DFT results

Hf₆FeNi (space group I4/mmm, no. 139), (100) surface plane, 6.7 Å film; r²SCAN; theoretical band gap: 0.00 eV
Hf₂Pt₁₂AlGa (space group I4/mmm, no. 139); HISS; theoretical band gap: 0.00 eV